According to LAK, Li$_3$SbO$_4$ (#139) has a calculated band gap of 2.85 eV.
At the DFT (r2SCAN) level, SnVF5 (Immm) (no spin) shows a unit-cell edge length a of 3.868 Å, a cell length b of 6.885 Å, a unit cell dimension c of 8.415 Å, a density of 3.922 g/cm3 and a mean nearest-neighbor separation of 1.976 Å.
According to r²SCAN+rVV10, SnTe$_2$ (#187) (remark: doubtful) has a density of states within about 0.4 eV of the Fermi energy of 0.477 states/eV per atom.
According to hybrid DFT (HSE06), KFeF$_6$ (#148) (remark: doubtful: it includes the strain energy of another functional's geometry) has a formation enthalpy of -2.09 eV atom⁻¹.
According to DFT-PBEsol, Li$_7$Au$_2$ (#162) has a density of 4.982 g/cm3, a mean nearest-neighbor separation of 2.684 Å, a unit-cell edge length a of 5.015 Å, a unit cell dimension c of 6.772 Å and an avg. NN distance at the Li site (12 neighbors) of 2.874 Å.
At the HISS level, C16H6F4N2O2 (P21/c) (at 6 GPa) (remark: doubtful) shows a direction-averaged hole mass m$_h$ (harmonic mean) of 2.482 m0.
According to OFR2, RePtS2Se2 (Pm) (remark: doubtful: it includes the strain energy of another functional's geometry) has a formation enthalpy of -0.25 eV atom⁻¹.
According to hybrid DFT (HSE06), Ir$_3$Pd$_5$ (#123) has a calculated band gap of 0.00 eV.
At the HSEsol level, HfTa (#221) (under biaxial strain of -2.25% in the (001) plane) shows a calculated band gap of 0.00 eV.
At the r²SCAN+rVV10 level, GeSb$_6$S$_{10}$ (#166) (external pressure of 1.5 GPa) shows a V/N of 22.9 Å³/atom.
At the HSEsol+SOC level, Nb$_3$Mo$_3$PbGe (#146) shows a density of states within about 0.2 eV of the Fermi energy of 0.337 states/eV per atom.
According to DFT (r2SCAN), PdNi$_3$Au$_3$In$_3$ (#156) (under biaxial strain of -2.4% in the (0001) plane) has a perpendicular strain ε$_⊥$ along the (0001) normal of 2.162 %.